Ni3MnMg2 [#194]; r2SCAN; magnetization 0.58 T; spin polarization of the density of states at the Fermi level -20 %